## polar o-phase of Hf$_{0.5}$Zr$_{0.5}$O$_{2}$ (Pca2_1) with Si substituting 6.25% of the cations and 3.12% of the O sites left vacant without charge compensation, stress-free, one quasi-random Hf15Zr15Si2O62 cell, uniform polarization reversal with the polar and spacer layers swapping roles
HSE06 on r2SCAN+rVV10 geometries results
remark: the polar phase is strongly distorted
calculated bandgap energy (at the transition state): 1.95 eV

## a-InGaZnO$_{4}$ obtained at a quenching rate of 3 K ps⁻¹, Ga atom (bonded to 4 O; 2.80 Å from the defect) at interstitial H (charge -1; as a hydroxyl; nearest metals Zn at 2.3 Å, Ga at 2.3 Å, In at 2.5 Å, Ga at 2.8 Å and In at 2.8 Å)
DFT-r2SCAN results
remark: such values missed their lab check; a learned potential made the glass; it may ionize in a larger cell; metals trap two of the electrons, and in HSE06 such forms are almost never as stable as charge +1
⁷¹Ga quadrupolar coupling constant C_Q: 24.9 MHz
quadrupolar asymmetry parameter η$_{Q}$: 0.73

## AlN(0001) with 75% of the surface Al atoms bearing NH$_{2}$ and 25% bearing NH$_{3}$, reaction N-H* + MoO2Cl2 → N-MoO2Cl* + HCl, 1.00 nm² cell, gas at 10 Pa
transition-state theory on r2SCAN+rVV10 results
remark: this method missed its lab check on sticking probabilities; a higher saddle may lie on the way; a lower path may exist; other bonds change too; the adsorbed by-product has given its proton to another atom; the polar slab has an unscreened field; the saddle may be that of another motion
log k$_{b}$ (base 10, backward reaction, s⁻¹) at 250 °C: 3.1

## the gas-phase dissociative ionization e⁻ + GeH3(CF3) → GeH2(CF3)⁺ + H + 2 e⁻
ωB97M-V//ωB97X-D3(BJ) results
remark: not checked against measurements
E$_{th}$ (thermochemical, 0 K): 11.94 eV

## Ir(111) surface with a 1/4 ML (2×2) oxygen overlayer in fcc hollow sites, surface O atom (bonded to C of the adsorbate; 1.9 Å above the adsorbate-free surface's top heavy atom) beside reacted CF (split into CO (with O from the slab, on Ir) and F (on Ir)), coverage 0.98 per nm²
r2SCAN on r2SCAN+rVV10 geometries results
remark: other products may be lower
O Bader charge (ground state): -1.09 e
Q$_{Bader}$ of O (final state, incl. core-hole charge): -0.68 e

## GeH$_{4}$ on fluorinated wurtzite ZnO(10$\bar{1}$0), surface F density 11.9 × 10¹⁴ cm⁻², coverage 0.75 per nm², intact
r2SCAN+rVV10 results
remark: the surface is metastable, as it has a lower form
net QTAIM charge of the adsorbate: 0.09 e
adsorption-induced vacuum level shift: -0.35 eV

## monoclinic hafnia (P2$_{1}$/c), Mg$_{\mathrm{Hf}}$, charge -2, no free-carrier scattering, 1e20 defects/cm³, axes a < b < c
PBEsol (partly with r2SCAN force constants) + T-matrix and Boltzmann transport results
remark: the same calculation in r2SCAN missed its lab check on dopants that give free carriers; the defect's scattering is probably a little low; the host's anharmonic force constants fit less well than usual
lattice thermal conductivity along the a axis at 300 K: 10.8 W m⁻¹ K⁻¹
phonon thermal conductivity in the b direction at 300 K: 12.4 W m⁻¹ K⁻¹
κ$_{ph}$ (⊥ ab, T = 300 K): 9.50 W m⁻¹ K⁻¹

## an isolated pair of neutral Ge and Sn atoms, lowest electronic state found, spin-unrestricted
scalar-relativistic Hartree-Fock results
remark: unlike r2SCAN's
excess of α over β electrons at an interatomic distance of 0.4 Å: 2
excess of α over β electrons at an interatomic distance of 1.8 Å: 2